r2SCAN+rVV10 predicts that PdScAlTe5 (C2/m) has a total magnetic moment per atom of 0.00 μ_B/atom.
r2SCAN predicts that NaBaV2O5 (P4/mmm) has a total magnetic moment per atom of 0.00 μ_B/atom.
r2SCAN+U predicts that TiV2O4 (Fd-3m) has a total magnetic moment per atom of 0.00 μ_B/atom.
r2SCAN predicts that ZnMo6N6 (Fm-3m) has a total magnetic moment per atom of 0.00 μ_B/atom.
HSEsol gives KTlBiF6 (Pmmm) a total magnetic moment per atom of 0.00 μ_B/atom.
r2SCAN+U gives Cu3PdO4 (Cmmm) (remark: the magnetic order is undecided) a total magnetic moment per atom of 0.00 μ_B/atom.
r2SCAN+U gives CoRh2O4 (Fd-3m) a total magnetic moment per atom of 0.00 μ_B/atom.
r2SCAN predicts that MnFe5 (P6/mmm) has a total magnetic moment per atom of 2.93 μ_B/atom.
r2SCAN predicts that CaBe5P4 (P2/m) has a total magnetic moment per atom of 0.00 μ_B/atom.
r2SCAN predicts that Zn2VN3 (Cmc21) has a total magnetic moment per atom of 0.00 μ_B/atom.
r2SCAN+rVV10 predicts that B13O6S9 (P3) has a total magnetic moment per atom of 0.00 μ_B/atom.
r2SCAN+rVV10 gives RuTa2O7 (C2/c) a total magnetic moment per atom of 0.00 μ_B/atom.